First-principles data

## matlockite-type BaClF (P4/nmm)
r²SCAN0 results
Debye temperature: 253 K